Calculated properties

Within PBEsol on HSE06 bands + SOC, hole transport in 2H-tungsten(IV) selenide is found to have a total density-of-states effective mass at room temperature of 0.83 m₀, an effective density of states (300 K) of 1.9 ×10¹⁹ per cm³, a modeled Seebeck coefficient at a carrier concentration of 1 × 10¹⁸ cm⁻³ and 300 K of 440 μV/K, a PF_max (model, 300 K) of 43 μW/(cm K²), an ε∞ of 11.0 and a total dielectric constant (electronic + ionic) of 11.2.
Within PBEsol on HSE06 bands + SOC, hole transport in diamond cubic elemental silicon is found to have a total density-of-states effective mass at room temperature of 0.86 m₀, an effective density of states (300 K) of 2.0 ×10¹⁹ per cm³, a modeled Seebeck coefficient at a carrier concentration of 1 × 10¹⁸ cm⁻³ and 300 K of 430 μV/K, a PF_max (model, 300 K) of 56 μW/(cm K²), an ε∞ of 11.6 and a total dielectric constant (electronic + ionic) of 11.6.
Conduction-band electrons in CaC2-type barium dioxide was studied in PBEsol on HSE06 bands, where its total density-of-states effective mass at room temperature equals 0.65 m₀, its effective density of states (300 K) equals 1.3 ×10¹⁹ per cm³, its modeled Seebeck coefficient at a carrier concentration of 1 × 10¹⁸ cm⁻³ and 300 K equals -390 μV/K, its PF_max (model, 300 K) equals 1.6 μW/(cm K²), its ε∞ equals 3.20 and its total dielectric constant (electronic + ionic) equals 18.6.
Within PBEsol on HSE06 bands + SOC, holes in wurtzite BP in P63mc is found to have a total density-of-states effective mass at room temperature of 0.50 m₀, an effective density of states (300 K) of 0.88 ×10¹⁹ per cm³, a modeled Seebeck coefficient at a carrier concentration of 1 × 10¹⁸ cm⁻³ and 300 K of 360 μV/K, a PF_max (model, 300 K) of 80 μW/(cm K²), an ε∞ of 8.30 and a total dielectric constant (electronic + ionic) of 8.4.
Within PBEsol on HSE06 bands + SOC, hole transport in alpha-quartz germanium(IV) oxide (remark: At their thermal speed the carriers would travel less than 0.5 nm between collisions, so transport in bands, which the calculation assumes, doesn't hold) is found to have a total density-of-states effective mass at room temperature of 24 m₀, an effective density of states (300 K) of 290 ×10¹⁹ per cm³, a modeled Seebeck coefficient at a carrier concentration of 1 × 10¹⁸ cm⁻³ and 300 K of 820 μV/K, a PF_max (model, 300 K) of 4.5 μW/(cm K²), an ε∞ of 2.80 and a total dielectric constant (electronic + ionic) of 6.0.
Within PBEsol on HSE06 bands + SOC, holes in β-InSe in P63/mmc is found to have a total density-of-states effective mass at room temperature of 0.65 m₀, an effective density of states (300 K) of 1.3 ×10¹⁹ per cm³, a modeled Seebeck coefficient at a carrier concentration of 1 × 10¹⁸ cm⁻³ and 300 K of 400 μV/K, a PF_max (model, 300 K) of 8.3 μW/(cm K²), an ε∞ of 6.80 and a total dielectric constant (electronic + ionic) of 9.3.
Holes in In7GaP8 in F-43m was studied in PBEsol on HSE06 bands + SOC, where its total density-of-states effective mass at room temperature equals 0.93 m₀, its effective density of states (300 K) equals 2.3 ×10¹⁹ per cm³, its modeled Seebeck coefficient at a carrier concentration of 1 × 10¹⁸ cm⁻³ and 300 K equals 450 μV/K, its PF_max (model, 300 K) equals 22 μW/(cm K²), its ε∞ equals 9.50 and its total dielectric constant (electronic + ionic) equals 12.4.
Hole transport in ordered MgTe0.75Se0.25 in P-4m2 was studied in PBEsol on HSE06 bands + SOC, where its total density-of-states effective mass at room temperature equals 0.83 m₀, its effective density of states (300 K) equals 1.9 ×10¹⁹ per cm³, its modeled Seebeck coefficient at a carrier concentration of 1 × 10¹⁸ cm⁻³ and 300 K equals 430 μV/K, its PF_max (model, 300 K) equals 3.3 μW/(cm K²), its ε∞ equals 4.80 and its total dielectric constant (electronic + ionic) equals 7.3.
Conduction-band electrons in beta-trisilicon tetranitride in P6_3/m was studied in PBEsol on HSE06 bands, where its total density-of-states effective mass at room temperature equals 0.73 m₀, its effective density of states (300 K) equals 1.6 ×10¹⁹ per cm³, its modeled Seebeck coefficient at a carrier concentration of 1 × 10¹⁸ cm⁻³ and 300 K equals -400 μV/K, its PF_max (model, 300 K) equals 13 μW/(cm K²), its ε∞ equals 3.80 and its total dielectric constant (electronic + ionic) equals 7.7.
Conduction-band electrons in zinc-blende gallium monophosphide was studied in PBEsol on HSE06 bands (remark: The power factor isn't converged with the carriers' mesh of wavevectors), where its total density-of-states effective mass at room temperature equals 1.4 m₀, its effective density of states (300 K) equals 4.0 ×10¹⁹ per cm³, its modeled Seebeck coefficient at a carrier concentration of 1 × 10¹⁸ cm⁻³ and 300 K equals -470 μV/K, its PF_max (model, 300 K) equals 48 μW/(cm K²), its ε∞ equals 9.40 and its total dielectric constant (electronic + ionic) equals 11.5.
Within PBEsol on HSE06 bands, electrons in GaAlN2 in Pmc21 is found to have a total density-of-states effective mass at room temperature of 0.26 m₀, an effective density of states (300 K) of 0.34 ×10¹⁹ per cm³, a modeled Seebeck coefficient at a carrier concentration of 1 × 10¹⁸ cm⁻³ and 300 K of -290 μV/K, a PF_max (model, 300 K) of 16 μW/(cm K²), an ε∞ of 4.60 and a total dielectric constant (electronic + ionic) of 8.8.
Hole transport in rock-salt magnesium monosulfide in Fm-3m was studied in PBEsol on HSE06 bands + SOC (remark: The power factor isn't converged with the carriers' mesh of wavevectors), where its total density-of-states effective mass at room temperature equals 2.2 m₀, its effective density of states (300 K) equals 7.9 ×10¹⁹ per cm³, its modeled Seebeck coefficient at a carrier concentration of 1 × 10¹⁸ cm⁻³ and 300 K equals 560 μV/K, its PF_max (model, 300 K) equals 7.4 μW/(cm K²), its ε∞ equals 4.90 and its total dielectric constant (electronic + ionic) equals 15.0.
Within PBEsol on HSE06 bands + SOC, conduction-band electrons in ZnTe (zinc telluride) in F-43m is found to have a total density-of-states effective mass at room temperature of 0.12 m₀, an effective density of states (300 K) of 0.10 ×10¹⁹ per cm³, a modeled Seebeck coefficient at a carrier concentration of 1 × 10¹⁸ cm⁻³ and 300 K of -200 μV/K, a PF_max (model, 300 K) of 8.7 μW/(cm K²), an ε∞ of 7.50 and a total dielectric constant (electronic + ionic) of 10.0.
Hole transport in layered lithium niobite was studied in PBEsol on HSE06 bands, where its total density-of-states effective mass at room temperature equals 0.76 m₀, its effective density of states (300 K) equals 1.7 ×10¹⁹ per cm³, its modeled Seebeck coefficient at a carrier concentration of 1 × 10¹⁸ cm⁻³ and 300 K equals 400 μV/K, its PF_max (model, 300 K) equals 7.5 μW/(cm K²), its ε∞ equals 7.50 and its total dielectric constant (electronic + ionic) equals 14.0.
Hole transport in zinc-blende gallium mononitride in F-43m was studied in PBEsol on HSE06 bands + SOC, where its total density-of-states effective mass at room temperature equals 2.4 m₀, its effective density of states (300 K) equals 9.6 ×10¹⁹ per cm³, its modeled Seebeck coefficient at a carrier concentration of 1 × 10¹⁸ cm⁻³ and 300 K equals 580 μV/K, its PF_max (model, 300 K) equals 55 μW/(cm K²), its ε∞ equals 5.20 and its total dielectric constant (electronic + ionic) equals 9.8.
Within PBEsol on HSE06 bands + SOC, hole transport in ordered AlSb0.75As0.25 in P-43m is found to have a total density-of-states effective mass at room temperature of 0.64 m₀, an effective density of states (300 K) of 1.3 ×10¹⁹ per cm³, a modeled Seebeck coefficient at a carrier concentration of 1 × 10¹⁸ cm⁻³ and 300 K of 380 μV/K, a PF_max (model, 300 K) of 22 μW/(cm K²), an ε∞ of 10.0 and a total dielectric constant (electronic + ionic) of 11.5.
Within PBEsol on HSE06 bands + SOC, hole transport in gamma-gallium monoselenide is found to have a total density-of-states effective mass at room temperature of 0.62 m₀, an effective density of states (300 K) of 1.2 ×10¹⁹ per cm³, a modeled Seebeck coefficient at a carrier concentration of 1 × 10¹⁸ cm⁻³ and 300 K of 390 μV/K, a PF_max (model, 300 K) of 7.5 μW/(cm K²), an ε∞ of 6.70 and a total dielectric constant (electronic + ionic) of 8.8.
Within PBEsol on HSE06 bands, conduction-band electrons in spinel zinc gallium oxide in Fd-3m is found to have a total density-of-states effective mass at room temperature of 0.28 m₀, an effective density of states (300 K) of 0.37 ×10¹⁹ per cm³, a modeled Seebeck coefficient at a carrier concentration of 1 × 10¹⁸ cm⁻³ and 300 K of -280 μV/K, a PF_max (model, 300 K) of 5.7 μW/(cm K²), an ε∞ of 3.70 and a total dielectric constant (electronic + ionic) of 10.7.
Within PBEsol on HSE06 bands + SOC, hole transport in ferroelectric lithium metaniobate (remark: The power factor isn't converged with the carriers' mesh of wavevectors; At their thermal speed the carriers would travel less than 0.5 nm between collisions, so transport in bands, which the calculation assumes, doesn't hold) is found to have a total density-of-states effective mass at room temperature of 5.2 m₀, an effective density of states (300 K) of 30 ×10¹⁹ per cm³, a modeled Seebeck coefficient at a carrier concentration of 1 × 10¹⁸ cm⁻³ and 300 K of 670 μV/K, a PF_max (model, 300 K) of 6.3 μW/(cm K²), an ε∞ of 4.60 and a total dielectric constant (electronic + ionic) of 33.4.
Within PBEsol on HSE06 bands, conduction-band electrons in 4H-carborundum in P6_3mc (remark: The power factor isn't converged with the carriers' mesh of wavevectors) is found to have a total density-of-states effective mass at room temperature of 0.76 m₀, an effective density of states (300 K) of 1.7 ×10¹⁹ per cm³, a modeled Seebeck coefficient at a carrier concentration of 1 × 10¹⁸ cm⁻³ and 300 K of -400 μV/K, a PF_max (model, 300 K) of 89 μW/(cm K²), an ε∞ of 6.40 and a total dielectric constant (electronic + ionic) of 9.8.
Hole transport in B3 magnesium telluride was studied in PBEsol on HSE06 bands + SOC, where its total density-of-states effective mass at room temperature equals 1.5 m₀, its effective density of states (300 K) equals 4.4 ×10¹⁹ per cm³, its modeled Seebeck coefficient at a carrier concentration of 1 × 10¹⁸ cm⁻³ and 300 K equals 490 μV/K, its PF_max (model, 300 K) equals 6.9 μW/(cm K²), its ε∞ equals 4.90 and its total dielectric constant (electronic + ionic) equals 7.3.
Within PBEsol on HSE06 bands + SOC, conduction-band electrons in CdI2-type hafnium(IV) selenide (remark: The power factor isn't converged with the carriers' mesh of wavevectors) is found to have a total density-of-states effective mass at room temperature of 1.7 m₀, an effective density of states (300 K) of 5.5 ×10¹⁹ per cm³, a modeled Seebeck coefficient at a carrier concentration of 1 × 10¹⁸ cm⁻³ and 300 K of -520 μV/K, a PF_max (model, 300 K) of 12 μW/(cm K²), an ε∞ of 10.4 and a total dielectric constant (electronic + ionic) of 46.5.
Conduction-band electrons in zinc-blende beryllium monosulfide in F-43m was studied in PBEsol on HSE06 bands, where its total density-of-states effective mass at room temperature equals 0.82 m₀, its effective density of states (300 K) equals 1.9 ×10¹⁹ per cm³, its modeled Seebeck coefficient at a carrier concentration of 1 × 10¹⁸ cm⁻³ and 300 K equals -420 μV/K, its PF_max (model, 300 K) equals 49 μW/(cm K²), its ε∞ equals 4.80 and its total dielectric constant (electronic + ionic) equals 6.8.
Conduction-band electrons in 2H-zinc monosulfide was studied in PBEsol on HSE06 bands, where its total density-of-states effective mass at room temperature equals 0.20 m₀, its effective density of states (300 K) equals 0.23 ×10¹⁹ per cm³, its modeled Seebeck coefficient at a carrier concentration of 1 × 10¹⁸ cm⁻³ and 300 K equals -240 μV/K, its PF_max (model, 300 K) equals 4.6 μW/(cm K²), its ε∞ equals 5.20 and its total dielectric constant (electronic + ionic) equals 8.3.